{"formula": "Pt12PdIn3", "sg": "No. 123", "xc": "r²SCAN", "lattice constant a [Å]": 4.005, "lattice constant c [Å]": 15.89}
{"formula": "NaCuZrS3", "sg": "No. 63", "case": "Mn dopant on a Cu site, site fraction 1/6", "xc": "PBEsol", "net spin moment of the cell [μB]": 4, "largest spin moment on one atom [μB]": 3.221}
{"formula": "Sc2CoAl8", "sg": "No. 123", "case": "Nb dopant on a Sc site, site fraction 1/8", "xc": "r2SCAN+SOC", "density of states within about 0.4 eV of the Fermi level [states/eV per atom]": 0.313}
{"formula": "(0001) RhNi3 surface", "sg": "No. 194", "case": "8.2 Å thick film", "xc": "PBEsol", "work function [eV]": 5.2}